AlN(10-10) passivated with one OH group on every outermost Al and one H atom on every outermost N, gain peak (mostly the rock of CH3 bonded to N; the higher in wavenumber of 2 such) in the infrared difference spectrum (after less before, reacting groups only, field normal to the surface, 20 cm-1 line width) of the step O-H* + Hf(NMe2)4 → O-Hf(NMe2)3* + HNMe2, 0.9 nm² cell | r²SCAN+rVV10 (remark: noisy force constants; the product may have lower forms) | ν̃_harm: 1273 cm-1
non-crystalline GeSe2, one Ne atom, at one cell's bottleneck, in a ring of 10 Ge and 10 Se atoms, centred 2.53 Å from the nearest atom of the undisturbed glass, closest contact Ne to Se 2.77 Å | transition-state theory on r²SCAN+rVV10 (remark: not checked against measurements; a learned potential made the glass; the top is approximate, as no saddle converged; uncertain by an order of magnitude or more; a real film may be far more permeable) | log10 permeability coefficient (mol m⁻¹ s⁻¹ Pa⁻¹) for that cell at 25 °C, dilute gas: -19.7 | log10 permeability coefficient (mol m⁻¹ s⁻¹ Pa⁻¹) for that cell at 200 °C, dilute gas: -17.4 | log10 permeability coefficient (mol m⁻¹ s⁻¹ Pa⁻¹) for that cell at 400 °C, dilute gas: -16.2
a-InGaZnO (In:Ga:Zn = 2:1:3), O atom (bonded to 1 In, 1 Ga and 2 Zn at 1.84 to 2.54 Å), defect-free, quenched sample 3 | r²SCAN with semicore states (remark: such values missed their lab check; a learned potential made the glass) | C_Q(¹⁷O): 2.96 MHz
initially bare Cu(111), after adding 9.1 Cl per nm², one impact of a neutral 25 eV Ar atom, incident along the normal, aimed at a point 0.1 Å from the highest Cu atom, on a line that passes 1.83 Å from Cl 1.6 Å above the top and 1.97 Å from Cl 1.6 Å above the top, slab at 0 K, depths below the host's highest atom, negative above it | r²SCAN molecular dynamics (remark: one trajectory, not a mean) | ΔE_pot at 81.1 fs: 7.35 eV | ΔE_pot at 114.7 fs: 10.48 eV | ΔE_pot at 145.1 fs: 13.06 eV | ΔE_pot at 176.4 fs: 13.47 eV | ΔE_pot at 207.6 fs: 7.02 eV | ΔE_pot at 247.8 fs: 8.15 eV
the reaction CH3CH(CH3)NCCH3* → CH3C(CH3)NCCH3* + H* on Al-terminated NiAl(100) | harmonic transition-state theory on RPBE//rev-vdW-DF2 | log10(k_f/s⁻¹) at 200 °C: 3.6 | log10(k_f/s⁻¹) at 300 °C: 5.1 | log10(k_f/s⁻¹) at 400 °C: 6.3 | 300 °C reverse rate constant per site at unit coverages, log10(k/s⁻¹): 8.2
MgZn3Se4 (space group P-43m), interstitial Ru, an ordered alloy | hybrid DFT (HSE06) | d_NN(Ru–Se) at q = +2: 2.67 angstrom | d_NN(Ru–Zn) at q = +1: 2.65 angstrom | d_NN(Ru–Zn) at q = 0: 2.57 angstrom
C (space group Fd-3m), Ir on C's site, charge 0, spin 1/2, about C3v symmetry, nucleus: C with 4 C at 1.54 to 1.56 Å, 3.08 Å from the atom with the most spin, mean of 3 alike | hybrid DFT (HSE06) | smallest-magnitude principal value of the ¹³C hyperfine tensor: 7.56 MHz | ¹³C hyperfine principal value A_2 (intermediate in magnitude): 7.71 MHz | largest-magnitude principal value of the ¹³C hyperfine tensor: 9.50 MHz | core-polarization contribution to the ¹³C isotropic hyperfine coupling constant: -0.06 MHz
cubic GaAs, Mg_Ga–Li_i complex, charge 0, atom: Li with 4 As at 2.48 to 2.51 Å, 1 Mg at 2.89 Å and 5 Ga at 2.89 to 2.92 Å, part of the defect | r²SCAN ΔSCF (remark: such values missed their lab check, which had only other elements; one k-point can split like atoms by about 0.3 eV) | Li 1s XPS chemical shift vs. Li on the Ga site (q = -2): 2.70 eV | initial-state Li 1s binding-energy shift with respect to the Li_Ga defect with charge -2: 2.60 eV | final-state contribution to the Li 1s core-level shift relative to Li on the Ga site in charge state -2: 0.10 eV
pristine TiN(100), C atom (in C5H5; bonded to H and 2 C, and to Ti of the surface; one of 2 alike) of reacted NiCp2 (split into C5H5Ni (on N) and C5H5 (on Ti)), coverage 0.86 per nm² | RPBE ΔSCF on r²SCAN+rVV10 geometries (remark: not checked against measurements; other products may be lower) | shift in C 1s core ionisation energy (binding energy plus adsorbate-free surface work function) relative to carbon attached to 4 H in CH4 gas: -4.17 eV
ZnInGaO4 (space group R3m), Sr_In defect, ordered model, charge -1, no free-carrier scattering, 1e20 defects/cm³, averaged over directions | r²SCAN + T-matrix and Boltzmann transport (remark: this method missed its lab check on dopants that give free carriers; the defect's scattering is probably a little low; the real, disordered material conducts heat much less well; probably a little high, from the phonon mesh) | relative decrease in lattice thermal conductivity κ_L at 300 K: 6.4 % | additional thermal resistivity at 300 K: 2.9 m K/kW
clean Ti(0001) surface, surface Ti atom (bonded to 2 H and 11 Ti; 0.3 Å below the adsorbate-free surface's top heavy atom) beside reacted SiMe3(NHSiMe3) (split into C6H12NSi2 (on Ti) and 7 × H (on Ti)), coverage 0.84 per nm² | r²SCAN+rVV10 (remark: other products may be lower) | Ti-H bond length (min): 1.79 angstrom | max. Ti-H bond distance: 1.81 angstrom | smallest bonded Ti–Ti distance: 2.68 angstrom | d_max(Ti–Ti): 3.79 angstrom
gas-phase protolysis WH2Cp2 + CH3CH2OH → WH(CH3CH2O)Cp2 + H2 | transition-state theory with Eckart tunneling on PW6B95-D3(BJ)//ωB97X-D3(BJ) (remark: the same calculation in ωB97M-V missed its lab check on rates) | log10 of the high-pressure-limit rate constant (cm³ molecule⁻¹ s⁻¹) at 100 °C: -45.1 | log10 of the high-pressure-limit rate constant (cm³ molecule⁻¹ s⁻¹) at 200 °C: -38.8 | log10 of the high-pressure-limit rate constant (cm³ molecule⁻¹ s⁻¹) at 300 °C: -34.6 | log10 of the high-pressure-limit rate constant (cm³ molecule⁻¹ s⁻¹) at 400 °C: -31.6